Computed values

We ran DFT-r2SCAN on magnesium methanide (space group Fm-3m) and found that its net magnetization is 0.00 μB/atom.

When Ir3Se8 (space group R-3) is calculated with r2SCAN+rVV10, the ΔEf is -0.37 eV/atom.